{"compound": "GaVO4", "space_group": "Cmcm", "method": "r2SCAN+U", "enthalpy of formation [eV/atom]": -2.26}
{"compound": "CuScSeS", "space_group": "P3m1", "method": "r2SCAN+rVV10", "enthalpy of formation [eV/atom]": -1.39}
{"compound": "TaBeB", "space_group": "P-6m2", "method": "r²SCAN", "enthalpy of formation [eV/atom]": -0.73}
{"compound": "CdSnAsP", "space_group": "I212121", "method": "r²SCAN", "enthalpy of formation [eV/atom]": -0.19}
{"compound": "PtZr23N12", "space_group": "Pmm2", "method": "r²SCAN", "enthalpy of formation [eV/atom]": -1.30}
{"compound": "La2Cu15Zn2", "space_group": "R-3m", "method": "r²SCAN", "enthalpy of formation [eV/atom]": -0.10}
{"compound": "cadmium cyanamide", "space_group": "R-3m", "method": "GGA-PBEsol", "enthalpy of formation [eV/atom]": 0.07}
{"compound": "SrGa2Br6", "space_group": "R3", "method": "r²SCAN", "enthalpy of formation [eV/atom]": -1.39}
{"compound": "PrTi6As7O24", "space_group": "P1", "method": "r²SCAN", "enthalpy of formation [eV/atom]": -2.34}
{"compound": "GdNiO2", "space_group": "P21/m", "method": "r²SCAN", "enthalpy of formation [eV/atom]": -2.41}
{"compound": "Zn7Be8PdS16", "space_group": "P1", "method": "r²SCAN", "enthalpy of formation [eV/atom]": -0.97}
{"compound": "V7Mo", "space_group": "R-3m", "method": "r²SCAN", "enthalpy of formation [eV/atom]": -0.04}
{"compound": "HfWTc2", "space_group": "Fm-3m", "method": "r²SCAN", "enthalpy of formation [eV/atom]": -0.38}
{"compound": "Ir3B2", "space_group": "Fdd2", "method": "GGA-PBEsol", "enthalpy of formation [eV/atom]": -0.17}
{"compound": "Ti3IrN", "space_group": "Cmcm", "method": "r²SCAN", "enthalpy of formation [eV/atom]": -1.30}
{"compound": "Cd32S32F", "space_group": "P-43m", "system": "non-spin-polarized", "method": "r²SCAN", "enthalpy of formation [eV/atom]": -0.72}